DFT results

1. MnK6S4 in P6_3mc, #186: r²SCAN+rVV10 electron eff. mass (ab plane) 0.50 m_e, electron mass parallel to the c-axis 0.56 m_e
2. MgSrBaSbP in Cmc2_1, #36: r²SCAN+rVV10 magnitude of e²qQ/h at the Sr site 23.1 MHz, highest-frequency Sr NQR line 3.59 MHz, Mg-site Vzz -1.21 ×10²¹ V/m², Mg quadrupolar asymmetry parameter ηQ 0.30, magnitude of e²qQ/h at the Mg site 5.83 MHz, highest-frequency Mg NQR line 1.72 MHz
3. Ir3Y2Ge in P6_3/mmc, #194: DFT-r2SCAN stiffness coefficient c11 325 GPa, stiffness coefficient c12 105 GPa, stiffness coefficient c13 118 GPa, stiffness coefficient c33 293 GPa, stiffness coefficient c44 55.0 GPa
4. C20H20S4Sn in I-4: r²SCAN+rVV10 shifted to the HSE06 gap photon energy hν at the 1 per micron onset of direct absorption 4.67 eV, theoretical absorption onset relative to the band gap 0.02 eV, photon energy hν at the 10 per micron onset of direct absorption 4.79 eV, direct absorption coefficient at 589 nm 0.00 per μm, theoretical maximum power conversion efficiency of a 0.5 μm thick solar cell from direct absorption 0.0 %
5. copper germanate in R-3, #148: DFT-r2SCAN electron effective mass 8.20 m_e
6. Sn3Ga2In3 in Immm, #71: DFT-r2SCAN DOS at the Fermi level 0.47 per eV per atom
7. Li2ThAs2O8 in P2_1/c, #14: DFT-r2SCAN bulk modulus B0 67 GPa
8. MnCuNaSe2S in Cmcm, #63: DFT-HSE06 theoretical VBM–CBM gap 0.0 eV